Simulation summary

LDA predicts that the (11-20) surface plane of rhombohedral Al3As3In2P2 (No. 160) (slab thickness = 4.0 Å) has a surface energy σ of 0.7 J/m^2.
r2SCAN gives nitrogen incorporated on the oxygen sublattice (next to 2 Ta and 1 W) in orthorhombic O4TaW (No. 65) (1 in every 16 substituted) a unit cell dimension a of 6.986 Å, a unit cell dimension b of 7.040 Å, a c lattice constant of 2.802 Å, a ⟨d⟩ from the doped site to its 3 NNs of 1.993 Å and a change in average atomic volume of 0.351 %.
HSE06@PBE predicts that malayaite (CaO5SiSn) has a calculated largest spacing between adjacent energy levels near the Fermi level of 4.947 eV and a calculated E_LUMO − E_HOMO of 4.947 eV.
rVV10 predicts that a sheet of InGaSSe (P63mc) (1 layer) has an ionisation energy of 5.9 eV.
LDA predicts that FeTi2S4 (C2/m) has a unit cell dimension a of 12.13 Å, a unit cell dimension b of 3.297 Å, a c lattice constant of 5.621 Å, a calculated density of 4.636 g/cm^3, a mean nearest-neighbour (NN) spacing of 2.278 Å and a conventional unit-cell parameter β of 116.9 °. In the lab, FeTi2S4 (heideite, C2/m) shows a density of 3.95 g/cm³.
PBE predicts that the (001) surface of bcc Fe (Im-3m) (11.2 Å film) (remark: doubtful: it includes the strain energy of another functional's geometry) has a surface energy σ of 2.6 J/m^2. In the lab, Fe (δ, Im-3m) shows a mean surface energy of 2.08 J/m² (solid at melting point).
LDA gives InGa5Se4S2 (Cm) a directionally averaged hole effective mass (harmonic mean) of 0.208 m₀.
PBEsol gives the (010) surface plane of monoclinic As2BaGa2 (No. 14) (slab thickness = 14.8 Å) a calculated energy band gap of 0.9 eV.
PBEsol predicts that phosphorus incorporated on the sulfur sublattice in a sheet of Ge4SSe3 (1 in every 4 substituted) has a workfunction of 4.6 eV.
WC predicts that oxygen incorporated on the fluorine sublattice (site 2 of 4) in monoclinic F8Mg3Ni (No. 10) (doped with 12.5% oxygen) has a M_tot per cell of 3 μB and a largest local spin magnetic moment μ_spin of 1.780 μB.
PBE predicts that cubic As3Li4PZn4 (No. 215) has an average volume per atom of 17 Å^3/atom.
r2SCAN gives the (10-10) surface plane of wurtzite carborundum (H-terminated 5.4 Å slab) a distance between the slab's top and bottom atomic planes, not counting H of 3.503 Å and a shortest distance between non-H atoms of 1.869 Å.